Computed values

Task: estimate the SevenNet-l3i5 (machine-learned potential) result for a neutral silicon-on-germanium antisite (SiGe) in monoclinic GeSi$_{2}$O$_{6}$ [C2] (36-atom host supercell, chemical potentials taken from the elemental phases).
Answer: formation enthalpy -3.58 eV

Q: What does SevenNet-0 (machine-learned potential) give for a neutral nitrogen interstitial (N$_\text{i}$) in Cu3Au-type MnNi$_{3}$ (supercell of 32 atoms, under manganese-rich conditions)?
A: The formation enthalpy is 0.66 eV.